crystal  symmetry  system  theory  result
CaCuN (calcium copper nitride)  P4₂/mmc, No. 131  ion: Ca, by: vacancy, directions: 1  r²SCAN (on a learned potential's structures, which DFT didn't relax again where its forces were small, with any size correction from that potential's own relaxations)  activation energy for calcium migration by the vacancy mechanism along the most favourable path 1.21 eV
GaSi₄Te  R3m, No. 160  -  r²SCAN+D4  density 3.69 g/cc; decomposition energy (negative if stable) 24 meV/atom